V_As–F complex near the interface of Al2O3 with In-terminated InAs(001), 2.0 Å inside InAs from interface 1, the cation-terminated top InAs (001) surface capped by Al2O3 by HSE06 hybrid DFT (remark: one site in one model; a nearby site is lower; a lower state of another sort isn't counted; includes a wider rearrangement of the stack; the defect moves or rebonds away from this site; its depth differs with its charge; not checked against measurements) => ΔE_b (positive if bound) with respect to F_i 7.3 Å deep in the InAs, E_F = E_CBM(InAs) 1.16 eV